r2SCAN+rVV10 gives the reaction RuCpEt(CO)2 → Ru(C5H5)Et(CO)* + CO* (RuCpEt(CO)2 = dicarbonyl(cyclopentadienyl)(ethyl)ruthenium) on Ru(0001) (clean surface) (1.01 nm² supercell) a Ru-C distance at the transition state (a bond that the reaction breaks) of 2.29 Å and a lower bound on the transition state's imaginary frequency of 35 cm-1.
ωB97M-V//ωB97X-D3(BJ) gives the gas-phase reaction SiH2F2⁻ → SiHF2⁻ + H (remark: not checked against measurements; the ion is at best metastable) a dissociation energy at 0 K of 1.45 eV.
PBEsol on rescaled r2SCAN geometries predicts that the Ag-C pair (Ag on Cu's site and interstitial C) in cubic Cu (Fm-3m, #225) (cell with 108 lattice sites, defect–defect distance 2.16 Å, 4 bridging host atoms, C 5-fold coordinated to Cu) (remark: not checked against measurements) has a binding energy (positive if they attract) of -0.446 eV.
r2SCAN+rVV10 gives the reaction N-H* + SiH3(NSi2H6) → N-SiH2(NSi2H6)* + H2 (first ligand exchange) on β-Si3N4(0001) with 6.0 surface NH2 and 6.0 surface NH species per square nanometre (1.50 nm² surface cell) (remark: this method missed its lab check on barriers; includes a rearrangement after desorption) an overall barrier (largest rise from any state to a later one, desorption included) of 1.18 eV.
PBE0-D3(BJ)//ωB97X-D3(BJ) predicts that MoO2Br2 + CH3OH → MoO(CH3O)(OH)Br2 (addition, gas phase) (remark: not checked against measurements) has an activation enthalpy at 298 K (from separated reactants, singlet path) of 58.5 kJ/mol.
r2SCAN+rVV10 predicts that the ligand transfer Cl* + HI → I* + HCl, which hands I to a top Ni atom (originally bonded to 5 Cl) on NiCl2(10-14) facet (1.44 nm² surface cell) (remark: the saddle may be that of another motion) has a Bader charge of the reacting Ni atom at the transition state of 1.11 e, a Bader charge of the reacting Cl atom at the transition state of -0.45 e, a Bader charge of the reacting H atom at the transition state of 0.30 e and a Bader charge of the reacting I atom at the transition state of -0.32 e.
HISS predicts that O interstitial in amorphous InGaZnO4 (cooling rate 270 K/ps) (at a site where it rests at charge 0 as a peroxide ion, with O bonded to In at 2.16 Å, In at 2.19 Å, Zn at 2.37 Å, and O bonded to Zn at 1.96 Å, Zn at 2.06 Å, Fermi level at the conduction band minimum, against ½O2) (remark: a learned potential made the glass; not checked against measurements, and a related check on crystals missed; one site in one model) has a formation energy (charge 0) of 0.72 eV and a formation energy (charge -2) of -1.70 eV.
HSE06 on r2SCAN geometries predicts that an O atom (bonded to 3 Ga; 2.45 Å from the defect) at interstitial H (charge -1; as H on metal; nearest metals Ga at 1.6 Å, Ga at 1.7 Å, Ga at 2.5 Å, Ga at 2.6 Å and Ga at 3.2 Å) in amorphous Ga2O3 (remark: such values missed their lab check; a learned potential made the glass; usually not the lowest form at this charge) has a quadrupole coupling C_Q of ¹⁷O of 5.74 MHz.
r2SCAN with spin–orbit coupling predicts that B2 CaCd (Pm-3m) (r2SCAN structure) has a ballistic conductance per area (across the (001) plane) of 0.591 ×10¹⁵ S/m², a ballistic conductance per area (across the (110) plane) of 0.705 ×10¹⁵ S/m² and a ballistic conductance per area (across the (111) plane) of 0.763 ×10¹⁵ S/m².
HSE06 ΔSCF on r2SCAN geometries predicts that an O atom (neighbours Zn at 2.01 Å (which has 4 O), In at 2.19 Å (6 O), In at 2.21 Å (6 O), In at 2.23 Å (6 O)) in amorphous indium gallium zinc oxide with an atomic ratio of In:Ga:Zn = 2:1:3 (pristine, quenched model 1) (remark: not checked against measurements; a learned potential made the glass) has a core-level O 1s binding-energy shift (relative to its element's mean in the defect-free film) of -0.13 eV.
hybrid DFT (HSE06) gives Pt on the Si site in α-quartz SiO2 (P3_221, #154) (charge +1, spin 1/2, about C2 symmetry, nucleus: O with 1 Si at 1.68 Å and 1 Pt at 1.88 Å, 1.88 Å from the atom with the most spin, mean of 2 alike) (remark: the ground state is unsure) a principal ¹⁷O hyperfine value (smallest in size) of 28.5 MHz, a principal ¹⁷O hyperfine value (middle in size) of 40.1 MHz, a principal ¹⁷O hyperfine value (largest in size) of -87.2 MHz and a core-polarization part of the isotropic ¹⁷O hyperfine coupling of 30.2 MHz.
PBE0-D3(BJ)//ωB97X-D3(BJ) predicts that gaseous WO (name: tungsten monoxide) (remark: not checked against measurements; includes a large, rough spin-orbit shift) has an anion vertical detachment energy of 1.19 eV.
scalar-relativistic ωB97M-V predicts that a free pair of neutral krypton and platinum atoms (head-on impact, CM-frame energies, lowest electronic state obtained) (remark: not checked against measurements; lacks spin-orbit coupling, which matters here) has a distance of closest approach (at 1 eV) of 2.040 Å, a distance of closest approach (at 3 eV) of 1.887 Å, a distance of closest approach (at 10 eV) of 1.673 Å, a distance of closest approach (at 30 eV) of 1.446 Å and a distance of closest approach (at 100 eV) of 1.180 Å.
RPBE predicts that Pd on the Co site neighboring a Co-site vacancy in fluorite-type CoSi2 (in the most stable geometry along its diffusion pathway) (remark: not checked against measurements) has a lowest principal value of the elastic dipole (positive if it expands the crystal) of 2.0 eV, a middle principal value of the elastic dipole (positive if it expands the crystal) of 3.7 eV and a highest principal value of the elastic dipole (positive if it expands the crystal) of 4.3 eV.
TASK gives Cu on In's site with added H near the interface of amorphous Al2O3 on bixbyite In2O3(001) (3.7 Å into the bixbyite In2O3 from interface 1) (remark: one site in one model; shallow levels aren't counted) a stable charge with the Fermi level at the VBM of bixbyite In2O3 of 1 e and a stable charge with the Fermi level at the CBM of bixbyite In2O3 of 0.00 e.
HSE06 (partly with r2SCAN force constants) + T-matrix and Boltzmann transport gives N on the O site in corundum (Al2O3) (1E20 defects/cm3 of charge +5, N shifted off its lattice site (interstitial-like, adjacent vacancy), no phonon scattering by carriers, direction-averaged) (remark: the same calculation in r2SCAN missed its lab check on dopants that give free carriers; the defect's scattering is probably a little low) a lattice thermal conductivity at 300 K (with only the defect's force-constant change) of 24.2 W/(m K).